Calculated properties

BEEF-vdW gives Ra₂YSbO₆ [Immm] (constrained to the Ra₂YBiO₆ lattice) a theoretical band gap of 2.71 eV.
r2SCAN predicts that RbIrTe₂ [P3̄m1] has a theoretical band gap of 1.11 eV.
DD-RSH-CAM predicts that Mg₃ZnSe₄ [P4̄3m] has a theoretical band gap of 3.94 eV.
HSE06 gives ZrTiAu₈ [P4/m] a theoretical band gap of 0.00 eV.